HSE06@PBE gives the beta-germanium(IV) nitride(0001) surface (4.6 Å thick film) a theoretical direct gap Eg,dir of 1.609 eV.
HSE predicts that the Sc3InAlN5(010) surface (Imm2, orthorhombic) (4.5 Å thick film) has a theoretical direct gap Eg,dir of 2.323 eV.
DFT-LDA gives the MgCdZnO3(100) surface (Imm2, orthorhombic) (6.7 Å thick film) a theoretical direct gap Eg,dir of 1.068 eV.
DFT-LDA gives a sheet of HfSnS4 (C2/m) (1 layer) a theoretical direct gap Eg,dir of 0.861 eV.